Calculations on GaN (+2.4% uniaxial strain along [11-20]) with SCAN yield a strain energy of 6.395 meV atom⁻¹ and an axial stress under uniaxial loading (tensile positive) of 7.010 GPa.
With PET-OMat-S (machine-learned potential), we obtain for trigonal MgIr2Sn2 [No. 164] (+1.5% biaxial strain in the (11-20) plane, other dimensions held) a strain energy of 7.335 meV atom⁻¹ and an average in-plane normal stress (+ tensile, − compressive) of 3.862 GPa.
With DFT-r2SCAN, we obtain for tetragonal YSc2InN4 [No. 123] (+1% biaxial strain in the (001) plane) a strain energy of 2.733 meV atom⁻¹ and an average in-plane normal stress (+ tensile, − compressive) of 3.627 GPa.
Calculations on hexagonal La3CuSnSe7 [No. 173] (-3% uniaxial strain along [11-20]) with DFT-PBEsol yield a strain energy of 5.242 meV atom⁻¹ and an axial stress under uniaxial loading (tensile positive) of -2.146 GPa.
With DFT-r2SCAN, we obtain for CdTe (+2% biaxial strain in the (111) plane, other dimensions held) a strain energy of 7.207 meV atom⁻¹ and an average in-plane normal stress (+ tensile, − compressive) of 1.736 GPa.
With PET-OMat-S (machine-learned potential), we obtain for orthorhombic LaYCo [No. 71] (-0.8% uniaxial strain along [100]) a strain energy of 0.353 meV atom⁻¹ and an axial stress under uniaxial loading (tensile positive) of -0.549 GPa.
With PET-OMat-S (machine-learned potential), we obtain for HfNiCuIn [F-43m] (-1% biaxial strain in the (001) plane) a strain energy of 1.306 meV atom⁻¹ and an average in-plane normal stress (+ tensile, − compressive) of -1.304 GPa.
With DFT-HSE06, we obtain for orthorhombic Cu2GeS2Se [No. 44] (+1% biaxial strain in the (001) plane) a strain energy of 1.106 meV atom⁻¹ and an average in-plane normal stress (+ tensile, − compressive) of 0.897 GPa.